Computed values

At the DFT-r2SCAN level, BaCu2Al in R-3m shows a density of electronic states g(E) within roughly 0.2 eV on either side of the Fermi level of 0.479 states/eV per atom and an average Fermi velocity of 6.019 10⁵ m/s.
According to DFT-r2SCAN, L12 Ir3Ti has a density of electronic states g(E) within roughly 0.2 eV on either side of the Fermi level of 0.648 states/eV per atom and an average Fermi velocity of 4.910 10⁵ m/s.